Task: estimate the DFT-LDA result for Ca7PbO4Po4 in I-42m.
Answer: electron effective mass 0.37 m₀